Computed values

ordered Ta0.5Nb0.5SiP (#6) | GGA-PBEsol (remark: doubtful: the cell's symmetry or starting geometry may have kept it from a lower structure) | V/N 16.2 Å3/atom
Rb2ZrBr5Cl (#107) | HSE | calculated minimum direct band gap 3.960 eV
ZnHgV2O7 (#5), ordered C2 structure with 33% unlike-atom pairs | MVS (remark: doubtful) | average electron effective mass 1.76 mₑ
Ta4SnC2Se (P-6m2), +3% uniaxial strain along [1-100] | DFT-LDA | density of states N(E) averaged over approximately E_F ± 0.2 eV 0.358 states/eV per atom
CaCoNiSi2 (#131) | GGA-PBEsol (remark: without LO-TO splitting) | highest optical phonon frequency at Γ 379 1/cm
Cs2InCrCl6 (#225) | r2SCAN50 (remark: not the ground state) | calculated E_g 4.59 eV
Ti8Co3Ag (#123) | DFT-LDA | density of states N(E) averaged over approximately E_F ± 0.4 eV 0.860 states/eV per atom | maximum local spin moment 0.000 Bohr magnetons
BaAg2Ge3 (#191) | r2SCAN+SOC | V/N 22.3 Å3/atom